{"formula": "monoclinic FeMgP4O12", "sg": "C2/c", "case": "600 K", "xc": "r2SCAN+U", "median mean free path of heat carriers [nm]": 4.5, "τ_median of heat-conducting phonons [ps]": 1.8}